Calculated properties

| crystal | space group | case | method | remark | result |
|---|---|---|---|---|---|
| Si2CN4 | Aea2 | interstitial Na | HSE06 | - | distance from the Na atom to its nearest neighbour, N (charge +1) 2.42 Å |
| YAl3N4 | Cm | interstitial Na, an ordered alloy | r2SCAN | this charge state isn't settled | distance from the Na atom to its nearest neighbour, N (charge 0) 2.33 Å |
| InN | - | Na$_{In}$ center | r2SCAN | this charge state isn't settled | distance from the Na atom to its nearest neighbour, N (charge 0) 2.31 Å; displacement of the Na atom from the lattice site (charge 0) 0.02 Å; distance from the Na atom to its nearest neighbour, N (charge -1) 2.29 Å; displacement of the Na atom from the lattice site (charge -1) 0.02 Å |
| Al$_7$BN$_8$ | Cm | Na$_{B}$ center, chemically ordered alloy | HSE06 | - | distance from the Na atom to its nearest neighbour, N (charge +1) 2.25 Å; displacement of the Na atom from the lattice site (charge +1) 0.22 Å; distance from the Na atom to its nearest neighbour, N (charge 0) 2.21 Å; displacement of the Na atom from the lattice site (charge 0) 0.16 Å; distance from the Na atom to its nearest neighbour, N (charge -1) 2.22 Å; displacement of the Na atom from the lattice site (charge -1) 0.15 Å |